Simulation summary

## α-quartz SiO2(0001) with 9.7 geminal silanols per nm², surface O atom (bonded to Si, and to Hf of the adsorbate; 0.3 Å below the adsorbate-free surface's top heavy atom) beside the adsorbed product of the step O-H* + HfCl4 → O-HfCl3* + HCl, coverage 0.70 per nm²
r²SCAN ΔSCF on r²SCAN+rVV10 geometries results
remark: its lab check passed, but had no case like this; the product may have lower forms
BE(O 1s) relative to E_vac of the surface prior to adsorption (single-line experimental calibration): 537.20 eV
XPS chemical shift of O 1s from the substrate component: -0.80 eV
initial-state contribution to the O 1s core-level shift relative to the substrate peak: -0.25 eV
final-state (screening) contribution to the O 1s binding energy shift from the substrate line: -0.55 eV

## non-crystalline Al2O3 carrying 7.2 OH per nm² of surface, surface O atom (bonded to H and Al, and to Si of the adsorbate; 0.1 Å below the adsorbate-free surface's top heavy atom) beside intact adsorbed SiCl4, coverage 0.90 per nm²
PBEsol ΔSCF on r²SCAN+rVV10 geometries results
remark: its lab check passed, but had no case like this; one small patch, and a learned potential made the glass; the surface is metastable, as it has a lower form; a bond of the surface opens
BE(O 1s) relative to E_vac of the surface prior to adsorption (single-line experimental calibration): 538.70 eV
XPS chemical shift of O 1s from the substrate component: 2.66 eV

## hydroxylated m-HfO2(-111) with terminal and bridging OH coverages of 2.3 and 2.3 nm⁻², surface O atom (bonded to Hf, and to Mo of the adsorbate; 0.7 Å above the adsorbate-free surface's top heavy atom) beside the adsorbed product of the step O-MoF5* + H2O → O-MoF4(OH)* + HF (earlier: MoF6 binds at O-H and loses F as HF), coverage 0.76 per nm²
HSE06 ΔSCF on r²SCAN+rVV10 geometries results
remark: its lab check passed, but had no case like this; the product may have lower forms; less sure, as electrons probably drifted into a level that the hole pulls down
BE(O 1s) relative to E_vac of the surface prior to adsorption (single-line experimental calibration): 537.21 eV
XPS chemical shift of O 1s from the substrate component: 2.01 eV